O2 interstitial in amorphous InGaZnO4 with a low mass density of 5.24 g cm⁻³, void-adjacent site where it sits as triplet O2 in charge state 0, neither O bonded to a metal | DD-PBE0 (remark: a learned potential made the glass; not checked against measurements, and a related check on crystals missed; one site in one model) | effective correlation energy U_eff: 0.08 eV
extra O atom at an interstitial site near the amorphous HfO2/amorphous InGaZnO4 interface, 1.8 Å into the amorphous HfO2 from interface 1, bonded to 3 Hf at charge +2, bonded to 1 Ga + 2 Hf + 1 In at charge -2 | HISS (remark: one site in one model; the defect moves or rebonds away from this site; its depth differs with its charge; the same calculation in HSE06 missed its lab check) | effective Hubbard correlation energy U of the defect at charge -1: -2.04 eV
N on O's site in amorphous In-Ga-Zn oxide (In:Ga:Zn = 5:1:6), at an O site originally bonded to Zn at 1.90 Å, Zn at 1.93 Å, In at 2.09 Å | HSE06 hybrid DFT (remark: a learned potential made the glass; not checked against measurements, and a related check on crystals missed; a single hole may be bound too weakly; one site in one model) | effective correlation energy U_eff: 0.26 eV
O2 molecule at an interstitial site in amorphous InGaZnO with an In:Ga:Zn ratio of 2:3:1, void-adjacent site where it sits as triplet O2 in charge state 0, neither O bonded to a metal | DD-PBE0 (remark: a learned potential made the glass; not checked against measurements, and a related check on crystals missed; one site in one model) | effective correlation energy U_eff: -0.92 eV
interstitial O in amorphous In-Ga oxide (In:Ga = 3:1), at a site where it rests at charge 0 as a peroxide ion, with O bonded to Ga at 1.95 Å, In at 2.22 Å, and O bonded to Ga at 1.93 Å, In at 2.33 Å | HISS (remark: a learned potential made the glass; not checked against measurements, and a related check on crystals missed; a single hole may be bound too weakly; one site in one model) | effective correlation energy U_eff: -1.05 eV
Si dangling bond, Si_3 backbonds, near the SiO2/Si0.75Ge0.25(001) interface with Si0.75Ge0.25 pseudomorphic to Si, distance from interface 2 into the Si0.75Ge0.25: 0.8 Å | HSE06 hybrid DFT (remark: one site in one model; this method failed its lab check on Si and SiC) | effective Hubbard correlation energy U of the defect at charge 0: 0.99 eV
V_O near an interface of HfO2/SiO2/Si(110), 0.6 Å into the amorphous SiO2 from interface 2, the first interface of SiO2 with HfO2, at a site bonded to 2 Hf + 1 Si | HSE06 hybrid DFT (remark: one site in one model; not converged with the cell's size; this method missed its lab check) | effective Hubbard correlation energy U of the defect at charge +1: -0.82 eV
triply O-backbonded Si dangling bond near the interface of nitrogen-incorporated SiO2 on Si(110), z = 6.1 Å into amorphous SiO2, with z = 0 at interface 1 | HISS (remark: one site in one model; the same calculation in HSE06 missed its lab check) | effective Hubbard correlation energy U of the defect at charge 0: 1.92 eV
N_O in amorphous In-Zn oxide (In:Zn = 5:1), at an O site with original In–O bond lengths of 2.08, 2.13, 2.17 and 2.27 Å | DD-PBE0 (remark: a learned potential made the glass; not checked against measurements, and a related check on crystals missed; a single hole may be bound too weakly; one site in one model) | effective correlation energy U_eff: -0.38 eV
•Si≡C_3 centre near the polar-face 4H-SiC/SiO2 interface, 0.8 Å from the SiO2/4H-SiC(0001) Si-face interface (interface 1), on the 4H-SiC side | TASK (remark: one site in one model; the same calculation in HSE06 failed its lab check) | effective Hubbard correlation energy U of the defect at charge 0: 1.49 eV
near-interface oxygen vacancy in a-HfO2/a-Al2O3, site with 2 Al and 1 Hf neighbors in amorphous Al2O3, 1.0 Å away from interface 2 | TASK (remark: one site in one model; not converged with the cell's size; a lower structure may be missing; the same calculation in HSE06 missed its lab check) | effective Hubbard correlation energy U of the defect at charge +1: -1.35 eV
V_O near the Al2O3/4H-SiC(0001) interface, amorphous Al2O3 on 4H-SiC(000-1) (C face), interface no. 2, 5.3 Å from the interface into the Al2O3, site with 3 Al nearest neighbours | TASK (remark: one site in one model; not converged with the cell's size; a lower structure may be missing; the same calculation in HSE06 missed its lab check) | effective Hubbard correlation energy U of the defect at charge +1: -0.66 eV
N on O's site in amorphous In-Ga-Zn oxide (In:Ga:Zn = 1:2:1), at an O site originally bonded to Ga at 1.82 Å, Ga at 1.90 Å, In at 2.20 Å | HISS (remark: a learned potential made the glass; not checked against measurements, and a related check on crystals missed; a single hole may be bound too weakly; one site in one model) | effective correlation energy U_eff: 0.27 eV
self-trapped-hole peroxide state (q = +2) in a-In-Ga-Zn-O with In:Ga:Zn = 10:1:1, within a few Å of an O site at E_V, initially d(O–Zn) = 1.99 Å and d(O–In) = 2.00, 2.05 Å | r2SCAN meta-GGA (remark: a learned potential made the glass; not checked against measurements, and a related check on crystals missed; a single hole may be bound too weakly; one site in one model; includes a lasting rearrangement of the glass; a lower form of another sort isn't counted; the holes would rather be in the valence band) | effective correlation energy U_eff: -0.06 eV
extra H atom at an interstitial site near the amorphous HfO2/amorphous In3GaZn2O8 interface, 6.3 Å from interface 1 in a-In3GaZn2O8, bonded to 1 O for q = +1 and to 2 In for q = -1 | r2SCAN meta-GGA (remark: one site in one model; its depth differs with its charge; the same calculation in HSE06 missed its lab check) | effective Hubbard correlation energy U of the defect at charge 0: -3.23 eV
O_i in a-In-Ga-Zn-O (In:Ga:Zn = 3:2:1), at a site where it rests at charge 0 as a peroxide ion, with O bonded to In at 2.13 Å, and O bonded to In at 2.26 Å, In at 2.36 Å, In at 2.37 Å | HISS (remark: a learned potential made the glass; not checked against measurements, and a related check on crystals missed; a single hole may be bound too weakly; one site in one model) | effective correlation energy U_eff: -1.80 eV
N_O in a-Ga2O3, Ga–O bond distances of 1.82, 1.87 and 2.16 Å at this oxygen site before the defect is introduced | HSE06 hybrid DFT (remark: a learned potential made the glass; not checked against measurements, and a related check on crystals missed; a single hole may be bound too weakly; one site in one model) | effective correlation energy U_eff: -0.27 eV
self-trapped holes (a peroxide at charge +2) in amorphous In-Ga-Zn oxide (In:Ga:Zn = 2:1:1), on atoms within a few Å of an O site at the top of the valence band, originally bonded to Zn at 1.90 Å, Ga at 1.97 Å, In at 2.05 Å | DD-PBE0 (remark: a learned potential made the glass; not checked against measurements, and a related check on crystals missed; a single hole may be bound too weakly; one site in one model) | effective correlation energy U_eff: -0.57 eV
interstitial O in amorphous In-Ga oxide (In:Ga = 2:1), at a site where it rests at charge 0 as a peroxide ion, with O bonded to Ga at 1.90 Å, In at 2.28 Å, and O bonded to Ga at 1.89 Å, In at 2.48 Å | HSE06 hybrid DFT (remark: a learned potential made the glass; not checked against measurements, and a related check on crystals missed; a single hole may be bound too weakly; one site in one model; a lower form of another sort isn't counted) | effective correlation energy U_eff: -0.82 eV
an O vacancy near the interface of Hf0.5Zr0.5O2/SiO2 on Si(001), 2.6 Å into the amorphous SiO2 from interface 3, the second interface of SiO2 with Hf0.5Zr0.5O2, at a site bonded to 1 Hf + 1 Si | r2SCAN meta-GGA (remark: one site in one model; the same calculation in HSE06 missed its lab check) | effective Hubbard correlation energy U of the defect at charge +1: 0.17 eV
O interstitial in amorphous Ga-Zn-O (Ga:Zn = 2:1), site hosting a peroxide (O₂²⁻) unit at defect charge 0, one O lying 2.04 and 2.21 Å from two Ga atoms, the other 1.94 Å from Zn and 2.03 Å from Ga | HISS (remark: a learned potential made the glass; not checked against measurements, and a related check on crystals missed; a single hole may be bound too weakly; one site in one model) | effective correlation energy U_eff: -0.53 eV
self-trapped-hole peroxide state (q = +2) in a-In-Ga-Zn-O with In:Ga:Zn = 4:1:1, within a few Å of an O site at E_V, initially d(O–Zn) = 1.98 Å and d(O–In) = 2.05, 2.13 Å | HSE06 hybrid DFT (remark: a learned potential made the glass; not checked against measurements, and a related check on crystals missed; a single hole may be bound too weakly; one site in one model) | effective correlation energy U_eff: -1.54 eV
single oxygen vacancy near the interface between (100)-oriented orthorhombic Hf0.5Zr0.5O2 and the amorphous SiO2 beneath it, 2.1 Å deep in the a-SiO2 layer measured from interface 2, bonded to 2 Si | HISS (remark: one site in one model; not converged with the cell's size; the same calculation in HSE06 missed its lab check) | effective Hubbard correlation energy U of the defect at charge +1: -1.81 eV
self-trapped holes (peroxide, charge state +2) in amorphous In-Ga-O (In:Ga = 1:5), on atoms up to a few Å from a valence-band-edge O atom initially bound to Ga at 1.82 and 2.07 Å and to In at 2.08 Å | DD-PBE0 (remark: a learned potential made the glass; not checked against measurements, and a related check on crystals missed; a single hole may be bound too weakly; one site in one model; a lower form of another sort isn't counted) | effective correlation energy U_eff: -0.24 eV
an O vacancy near the interface of amorphous Al2O3 on amorphous In3GaZn2O8, 1.2 Å into the amorphous Al2O3 from interface 1, at a site bonded to 3 Al | r2SCAN meta-GGA (remark: one site in one model; not converged with the cell's size; a lower structure may be missing; the same calculation in HSE06 missed its lab check) | effective Hubbard correlation energy U of the defect at charge +1: -2.24 eV
N_O in amorphous In-Ga-Zn-O (In:Ga:Zn = 1:3:2), nearest neighbors of the original O atom: Ga (1.84 Å), Zn (1.98 Å), Ga (2.01 Å), Zn (2.16 Å) | HSE06 (relaxed in HSE06) (remark: a learned potential made the glass; not checked against measurements, and a related check on crystals missed; one site in one model) | effective correlation energy U_eff: -0.77 eV
N_O in amorphous In-Zn oxide (In:Zn = 1:1), where the removed O had bonds to Zn (1.96 and 2.22 Å) and In (2.09 and 2.14 Å) | r2SCAN meta-GGA (remark: a learned potential made the glass; not checked against measurements, and a related check on crystals missed; a single hole may be bound too weakly; one site in one model; includes a lasting rearrangement of the glass; in a larger cell the conduction band may take its electrons) | effective correlation energy U_eff: 0.32 eV
extra O atom at an interstitial site near the amorphous Al2O3/amorphous InGaZn4O7 interface, 5.4 Å from interface 2 in a-Al2O3, bonded to 1 O for q = +2 and to 4 Al for q = -2 | HSE06 hybrid DFT (remark: one site in one model; the defect moves or rebonds away from this site; its depth differs with its charge; this method missed its lab check) | effective Hubbard correlation energy U of the defect at charge 0: 1.85 eV
N_O in amorphous In-Ga oxide (In:Ga = 1:1), on a host O site, original nearest neighbours Ga (1.88 Å), Ga (1.90 Å) and In (2.18 Å) | HSE06 hybrid DFT (remark: a learned potential made the glass; not checked against measurements, and a related check on crystals missed; a single hole may be bound too weakly; one site in one model; may include the glass's own relaxation) | effective correlation energy U_eff: -0.89 eV
a Si vacancy near the interface of pseudomorphic Si0.75Ge0.25 on Si(001), 7.5 Å into the Si from interface 1, at a site bonded to 4 Si | r2SCAN meta-GGA (remark: one site in one model; the same calculation in HSE06 missed its lab check) | effective Hubbard correlation energy U of the defect at charge +1: 0.09 eV | effective Hubbard correlation energy U of the defect at charge 0: 0.45 eV | effective Hubbard correlation energy U of the defect at charge -1: 0.13 eV
V_N near the Si3N4/Si(001) interface, 0.1 Å from interface 1 into the Si, bonded to 3 Si atoms | HSE06 hybrid DFT (remark: one site in one model; this method missed its lab check) | effective Hubbard correlation energy U of the defect at charge 0: 0.44 eV
N_O in amorphous In-Ga-Zn-O (In:Ga:Zn = 1:1:2), O site originally coordinated by Ga (1.88 Å) and three Zn (2.02, 2.07 and 2.08 Å) | HISS (remark: a learned potential made the glass; not checked against measurements, and a related check on crystals missed; a single hole may be bound too weakly; one site in one model; may include the glass's own relaxation; includes a lasting rearrangement of the glass) | effective correlation energy U_eff: 0.16 eV